We ran DFT (r2SCAN) on Ni2 Sn2 V1 (space group P21/c) and found that its density is 8.34 g/cm³, its energy above competing phases is 72 meV/atom, its cohesive energy is 4.20 eV/atom and its states at Fermi level is 0.49 per eV per atom.

When the (112) face of Ga1 Mn3 (space group I4/mmm) is calculated with DFT (r2SCAN), the surface energy is 1.39 J/m².

We ran DFT (r2SCAN) on Au2 Mo1 O4 (space group C2/c) and found that its volume is 14.3 Å³ per atom.

We ran DFT (r2SCAN) on C9 Sc2 Ta7 Zr2 (space group P-1) and found that its density is 10.75 g/cm³, its energy above competing phases is 27 meV/atom, its cohesive energy is 7.98 eV/atom and its states at Fermi level is 0.32 per eV per atom.

We ran r2SCAN+U on Al1 Cu2 Fe1 O4 (space group P-3m1) and found that its largest atomic moment is 3.97 μB, its magnetisation is 0.00 T and its lead of parallel spins over the best other order is -3 meV per magnetic atom.

When ordered In0.5Ga0.5Sb0.5As0.5 (space group P3m1) is calculated with r2SCAN+rVV10, the bulk modulus is 54 GPa.

We ran r2SCAN+rVV10 on Cl7 Pr1 Zr1 (space group P21/c) and found that its density is 2.96 g/cm³ and its energy above competing phases is 37 meV/atom.

When Fe6 In5 Mn1 O18 (space group Pnnm) is calculated with r2SCAN+U+rVV10, the gain of a non-collinear order over the lowest collinear one is 10.1 meV per magnetic atom, the gain of a non-collinear order with the crystal held is 12.1 meV per magnetic atom, the gain of a non-coplanar order over the lowest flat or collinear one is 0.0 meV per magnetic atom, the gain of the lowest order found, collinear or not, over the try's own is 10.1 meV per magnetic atom, the angle between the nearest spins that lie on no one line is 128 ° and the net moment per magnetic atom with spins free to turn is 0.40 μB.

When Ag1 Mg1 Sc1 (space group Pnma) is calculated with DFT (r2SCAN), the formation energy is -0.22 eV per atom.

We ran DFT (r2SCAN) on Ba1 Ga2 O6 Ti1 (space group R3m) and found that its formation energy is -2.72 eV per atom.

We ran r2SCAN+rVV10 on anhydrous carnotite (KUVO6) and found that its bulk modulus is 43 GPa.

We ran DFT (r2SCAN) on Cu1 In5 Sr1 (space group P21/m) and found that its formation energy is -0.27 eV per atom.

When MnInO3 (space group Cc) is calculated with DFT (r2SCAN), the formation energy is -1.91 eV per atom.

We ran r2SCAN+U on O10 Tc2 V3 (space group P42/mnm) and found that its net magnetic moment is 0.00 μB per atom.

We ran r2SCAN+U on Hf1 Ni2 O5 (space group P21/c) (remark: the magnetic order is undecided) and found that its net magnetic moment is 0.12 μB per atom.

When ordered Mg0.5Hg0.5NiO2 (space group P-3m1) (start: HSE06) is calculated with spin-polarised G₀W₀@HSE06 (with r2SCAN+U's spin-orbit coupling added), the band gap by G0W0 from HSE06 with spin-orbit coupling is 2.17 eV, the splitting of the conduction edge between the spins by G0W0 from HSE06 with spin-orbit coupling is 0.00 eV and the margin from the conduction edge up to the lowest empty d level by G0W0 from HSE06 with spin-orbit coupling is 3.64 eV.

When VPdAu (space group Imm2) is calculated with DFT (r2SCAN), the net magnetic moment is 0.00 μB per atom.

We ran r2SCAN+U on Ge1 Mn1 O5 Sr1 (space group Pbam) and found that its largest atomic moment is 2.60 μB, its magnetisation is 0.00 T and its lead of parallel spins over the best other order is -17 meV per magnetic atom.

We ran PET-MAD, harmonic, on a structure that the potential relaxed and DFT didn't on Ca1 Ga1 Sb2 (space group Pbam) and found that its lowest optical phonon at Γ (negative if imaginary) by a learned potential is 8 cm⁻¹, its highest phonon at Γ without the LO shift by a learned potential is 205 cm⁻¹, its lowest phonon among the waves that double the cell (negative if imaginary) by a learned potential is 13 cm⁻¹, its most imaginary phonon (negative, or 0 if there is none) by a learned potential is 0 cm⁻¹, its top of the phonon spectrum by a learned potential is 209 cm⁻¹ and its mean phonon frequency by a learned potential is 125 cm⁻¹.

When alpha-AgSbS2 (space group C2/c) is calculated with hybrid DFT (HSE06), the calculated band gap is 2.12 eV. Measurements on AgSbS2 (C2/c) find a band gap of 1.7 eV (miargyrite).

We ran DFT (r2SCAN) on the (103) face of Mn1 Nb2 (space group I4/mmm) (nonmagnetic calculation) and found that its surface energy is 2.53 J/m².

When Bi1 O6 Rh1 Ru1 (space group P312) is calculated with DFT (r2SCAN), the largest atomic moment is 1.30 μB, the magnetisation is 0.21 T, the size of the spin polarisation at Fermi level is 99 % and the lead of parallel spins over the best other order is 17 meV per magnetic atom.

When Cu3Fe8GeO16 (space group P-4m2) is calculated with r2SCAN+U, the bulk modulus is 162 GPa.

When B1 Co2 Ga1 (space group P-6m2) is calculated with DFT (r2SCAN), the calculated band gap is 0.00 eV.